Task: estimate the PW91 result for a (100)-oriented surface of AgAl₅ intermetallic [C2/m, No. 12] (14.1-Å-thick slab) (remark: doubtful: it includes the strain energy of another functional's geometry).
Answer: E_surf 0.77 J m-2

Q: What does DFT (PBE) give for the (112̄0) ordered AlP₀.₆As₀.₄ surface [R3m, No. 160] (4.0-Å-thick slab)?
A: The E_surf is 0.63 J m-2.

Q: What does revPBE+D3(BJ) give for a Hg atom occupying an Ag lattice site (Hg_Ag) (next to 3 Br and 3 Cl) in Ag₃Br₂Cl [P3̄m1, No. 164] (substituted fraction x = 1/12) (remark: doubtful: it includes the strain energy of another functional's geometry)?
A: The energy of substitution is 0.49 eV.

Task: estimate the DFT (PBE) result for a Pb atom occupying a Ti lattice site (Pb_Ti) in titanium tantalum oxide TiTaO₄ [I4₁md, No. 109] (substituted fraction x = 1/6).
Answer: unit-cell parameter a 6.799 Å, cell length c 6.218 Å, ⟨d⟩ from the doped site to its 6 NNs 2.369 Å and ΔV_atom/V_atom 4.323 %

Q: What does DFT (PBE) give for a (112̄0)-oriented surface of titanium niobium carbide TiNbC₂ [R3̄m, No. 166] (4.6-Å-thick slab)?
A: The E_vac − EF is 3.87 eV.

Task: estimate the WC result for AsMnO₃ [R3m, No. 160].
Answer: magnetic moment 0.80 μB per atom

Q: What does DFT (PBE) give for the (11-20) surface of In2PSb [P3m1] (6.7 Å film)?
A: The electron affinity χ is 4.28 eV.

Q: What does DFT (r2SCAN) give for the (110) ordered In₀.₅Ga₀.₅P surface [Pmn2₁, No. 31] (7.1-Å-thick slab)?
A: The computed lowest direct band-gap energy E_dir is 1.373 eV.
In experiments on bulk In0.5Ga0.5P (alloy, F-43m), the band gap is 1.98 eV.

Q: What does DFT (PBEsol) give for the (001) surface of ZrTiO4 [P21] (15.2 Å film)?
A: The ionization energy is 4.29 eV.

Q: What does DFT (PBEsol) give for a (101)-oriented surface of copper oxide CuO [P4₂/mmc, No. 131] (10.1-Å-thick slab)?
A: The E_surf is 0.75 J m-2.

Task: estimate the optB88-vdW result for the (110) surface of YHg [Pm-3m] (15.6 Å film) (remark: doubtful).
Answer: DOS within ~0.2 eV of EF 1.163 states/eV per atom

Task: estimate the SevenNet-l3i5 (machine-learned potential) result for a (100)-oriented surface of iridium tin oxide IrSnO₄ [Cmmm, No. 65] (6.6-Å-thick slab).
Answer: E_surf 1.22 J m-2